Calculations on a surface Hf atom (bonded to 6 O, and to Cl of the adsorbate; 1.3 Å below the adsorbate-free surface's top heavy atom; one of 4 alike) beside reacted SiCl4 (split into Cl3Si (on Hf and O) and Cl (on Hf)) on bare monoclinic HfO2(-111) (coverage 0.76 per nm²) with r²SCAN ΔSCF on r²SCAN+rVV10 geometries (remark: its lab check passed, but had no case like this; its calibration, in a metal, may not carry over; other products may be lower; less sure for a transition metal in a compound) yield a core-level Hf 4f7/2 binding energy (from the vacuum level of the adsorbate-free surface, calibrated to one measured line) of 21.69 eV.